Calculated properties

According to r²SCAN with HSE06 band edges, O on N's site in cubic Hf3N4 (I-43d) (in equilibrium with the phases into which the crystal would decompose) (remark: further charges may be stable) has a ΔHf (EF = E_VBM + Eg/2) of 0.96 eV.
At the r²SCAN with HSE06 band edges level, Mn on Ho's site in PrHo3S6 (P21/m) (site 2e at 0.16 0.25 0.59, in the growth that favours it most) shows a ΔHf (EF = E_VBM + Eg/2) of 0.57 eV.
According to r²SCAN+rVV10 with HSE06 band edges, the point defect Pb_Mo in 2H-MoS₂ (P6₃/mmc) (at the defect's most favorable μ limit) has a ΔHf (EF = E_VBM + Eg/2) of 4.86 eV.
According to r²SCAN with HSE06 band edges, the point defect Gaᵢ in Ga₂Sr₃O₆ (I4/mmm) (at the defect's most favorable μ limit) (remark: further charges may be stable) has a ΔHf (EF = E_VBM + Eg/2) of 0.97 eV.
At the r²SCAN with HSE06 band edges level, the point defect Vac_O in zircon VLuO₄ (at the defect's most favorable μ limit) (remark: further charges may be stable) shows a ΔHf (EF = E_VBM + Eg/2) of 0.09 eV.
According to r²SCAN with HSE06 band edges, the point defect Al_Zn in BeZn₃O₄ (Pmn2₁) (4b site (0.25, 0.33, 0.5), under growth conditions most favorable to the defect) (remark: further charges may be stable) has a ΔHf (EF = E_VBM + Eg/2) of -0.67 eV.
According to r²SCAN with HSE06 band edges, the point defect Se_O in c-In₂O₃ (at the defect's most favorable μ limit) (remark: further charges may be stable) has a ΔHf (EF = E_VBM + Eg/2) of 1.81 eV.
At the r²SCAN with HSE06 band edges level, Al on Ge's site in MgGa2GeN4 (I-42m) (in the growth that favours it most) shows a ΔHf (EF = E_VBM + Eg/2) of 0.96 eV.